Relaxed structures from a DFT study of interstitial Li in GaAs (F-43m)

They can include metastable forms, forms that only their symmetry keeps from distorting, and reference structures, such as a clean host or a free molecule. Many lattices were held, and may come from another functional. Learned potentials proposed many of the starting structures, and made any amorphous part.

A supercell with the defect (32 As, 32 Ga and 1 Li atoms, charge +1), relaxed in r2SCAN:
65
Lattice="0 0 -11.3358 11.3362 0 0 0 -11.3362 0" pbc="T T T"
Ga 8.504 -8.504 -11.334
Ga 0 -5.67 -11.333
Ga 5.669 -5.72 -11.334
Ga 8.552 -2.836 -11.333
As 1.408 -9.912 -9.93
As 7.096 -9.913 -9.908
As 4.244 -7.095 -9.908
As 9.928 -7.096 -9.923
As 1.411 -4.262 -9.908
As 7.117 -4.284 -9.886
As 4.229 -1.395 -9.895
As 9.929 -1.411 -9.908
Ga 2.798 -11.295 -8.474
Ga 8.506 -11.335 -8.497
Ga 0.001 -8.503 -8.496
Ga 5.671 -8.501 -8.5
Ga 2.833 -5.671 -8.497
Ga 8.542 -5.708 -8.463
Ga 0.002 -2.835 -8.5
Ga 5.669 -2.836 -8.452
As 4.255 -9.912 -7.082
As 9.92 -9.919 -7.084
As 1.416 -7.086 -7.084
As 7.082 -7.095 -7.075
As 4.245 -4.261 -7.074
As 9.93 -4.249 -7.076
As 1.415 -1.418 -7.084
As 7.095 -1.412 -7.075
Ga 0.001 -11.33 -5.672
Ga 5.664 -11.334 -5.673
Ga 2.828 -8.5 -5.669
Ga 8.508 -8.504 -5.666
Ga 0.002 -5.673 -5.665
Ga 5.671 -5.669 -5.667
Ga 2.832 -2.83 -5.672
Ga 8.505 -2.837 -5.669
As 1.415 -9.917 -4.253
As 7.074 -9.913 -4.259
As 4.254 -7.089 -4.258
As 9.919 -7.086 -4.251
As 7.096 -4.262 -4.257
As 1.41 -4.239 -4.258
As 4.239 -1.405 -4.261
As 9.925 -1.421 -4.261
Ga 8.533 -11.301 -2.877
Ga 2.793 -5.702 -2.873
Ga 5.664 -2.833 -2.89
Ga 2.827 -11.328 -2.84
Ga 5.665 -8.498 -2.837
Ga 11.332 -8.503 -2.839
Ga 8.506 -5.672 -2.834
Ga 11.331 -2.831 -2.836
As 4.239 -9.908 -1.427
As 9.92 -9.917 -1.416
As 1.408 -7.091 -1.414
As 7.095 -7.096 -1.423
As 4.226 -4.28 -1.441
As 9.929 -4.261 -1.423
As 1.406 -1.406 -1.428
As 7.111 -1.396 -1.441
Ga 5.667 -11.279 -0.004
Ga 11.33 -11.334 -0.003
Ga 2.83 -8.497 -0.002
Ga 2.777 -2.832 -0.003
Li 5.661 -2.83 -0.008

A supercell with the defect (32 As, 32 Ga and 1 Li atoms, charge +1), relaxed in PBEsol:
65
Lattice="0 0 -11.3358 11.3362 0 0 0 -11.3362 0" pbc="T T T"
Ga 8.502 -8.505 -11.334
Ga 0.002 -5.668 -11.333
Ga 5.668 -5.711 -11.334
Ga 8.545 -2.835 -11.334
As 1.407 -9.909 -9.931
As 7.097 -9.916 -9.907
As 4.244 -7.094 -9.909
As 9.928 -7.095 -9.925
As 1.414 -4.263 -9.907
As 7.118 -4.285 -9.885
As 4.223 -1.389 -9.89
As 9.928 -1.413 -9.909
Ga 2.792 -11.29 -8.468
Ga 0 -8.502 -8.496
Ga 5.671 -8.502 -8.502
Ga 2.834 -5.673 -8.496
Ga 8.544 -5.71 -8.461
Ga 0.003 -2.836 -8.501
Ga 5.669 -2.835 -8.458
Ga 8.508 -0.001 -8.496
As 4.256 -9.91 -7.08
As 9.92 -9.919 -7.084
As 1.416 -7.086 -7.084
As 7.081 -7.094 -7.076
As 4.246 -4.26 -7.075
As 9.929 -4.247 -7.076
As 1.413 -1.42 -7.083
As 7.094 -1.412 -7.076
Ga 0.001 -11.332 -5.67
Ga 2.829 -8.502 -5.669
Ga 8.507 -8.503 -5.667
Ga 0 -5.674 -5.666
Ga 5.671 -5.668 -5.667
Ga 2.834 -2.831 -5.672
Ga 8.502 -2.838 -5.667
Ga 5.665 0 -5.672
As 1.415 -9.918 -4.253
As 7.072 -9.911 -4.26
As 4.256 -7.092 -4.259
As 9.919 -7.086 -4.251
As 7.096 -4.263 -4.254
As 1.408 -4.239 -4.261
As 4.24 -1.406 -4.26
As 9.926 -1.424 -4.261
Ga 8.538 -11.296 -2.881
Ga 2.789 -5.706 -2.878
Ga 5.666 -2.833 -2.885
Ga 2.828 -11.33 -2.839
Ga 5.666 -8.499 -2.833
Ga 11.333 -8.503 -2.838
Ga 8.507 -5.673 -2.833
Ga 11.333 -2.833 -2.833
As 4.24 -9.91 -1.427
As 9.921 -9.916 -1.415
As 1.408 -7.092 -1.413
As 7.094 -7.094 -1.421
As 4.222 -4.282 -1.446
As 9.928 -4.261 -1.422
As 1.408 -1.406 -1.428
As 7.115 -1.39 -1.445
Ga 5.667 -11.285 -0.002
Ga 2.834 -8.498 -0.002
Ga 2.783 -2.833 -0.002
Li 5.652 -2.819 -0.016
Ga 11.331 0 -0.002

A supercell with the defect (32 As, 32 Ga and 1 Li atoms, charge +1), relaxed in RPBE:
65
Lattice="0 0 -11.3358 11.3362 0 0 0 -11.3362 0" pbc="T T T"
Ga 8.501 -8.505 -11.334
Ga 0.001 -5.667 -11.333
As 1.406 -9.909 -9.933
As 7.096 -9.917 -9.907
As 4.244 -7.093 -9.909
As 9.928 -7.096 -9.926
As 1.414 -4.262 -9.907
As 7.118 -4.285 -9.885
As 4.223 -1.389 -9.889
As 9.927 -1.413 -9.909
Ga 2.791 -11.287 -8.467
Ga 0 -8.503 -8.496
Ga 5.671 -8.501 -8.504
Ga 2.834 -5.672 -8.496
Ga 8.546 -5.711 -8.46
Ga 0.002 -2.835 -8.502
Ga 5.669 -2.835 -8.46
Ga 8.507 0 -8.496
As 4.258 -9.91 -7.08
As 9.92 -9.92 -7.084
As 1.417 -7.086 -7.083
As 7.08 -7.094 -7.075
As 4.246 -4.26 -7.076
As 9.929 -4.246 -7.076
As 1.414 -1.42 -7.083
As 7.094 -1.413 -7.076
Ga 0.001 -11.333 -5.67
Ga 2.83 -8.502 -5.669
Ga 8.507 -8.503 -5.667
Ga 0.001 -5.673 -5.666
Ga 5.671 -5.667 -5.667
Ga 2.835 -2.831 -5.672
Ga 8.501 -2.838 -5.668
Ga 5.665 -0.001 -5.672
As 1.415 -9.918 -4.253
As 7.072 -9.911 -4.261
As 4.258 -7.091 -4.259
As 9.92 -7.086 -4.25
As 7.096 -4.263 -4.253
As 1.408 -4.238 -4.26
As 4.24 -1.406 -4.259
As 9.926 -1.426 -4.261
Ga 8.538 -11.295 -2.883
Ga 2.788 -5.707 -2.88
Ga 5.666 -2.833 -2.883
Ga 2.828 -11.33 -2.839
Ga 5.666 -8.498 -2.832
Ga 11.333 -8.504 -2.838
Ga 8.507 -5.673 -2.833
Ga 11.332 -2.833 -2.832
As 4.24 -9.911 -1.427
As 9.921 -9.916 -1.414
As 1.408 -7.092 -1.412
As 7.094 -7.094 -1.421
As 4.222 -4.282 -1.446
As 9.928 -4.261 -1.421
As 1.408 -1.407 -1.427
As 7.115 -1.389 -1.446
Ga 5.667 -11.287 -0.002
Ga 2.834 -8.498 -0.002
Ga 5.668 -5.71 0.001
Ga 2.784 -2.833 -0.002
Li 5.655 -2.823 -0.013
Ga 8.543 -2.835 0.001
Ga 11.33 -0.001 -0.002
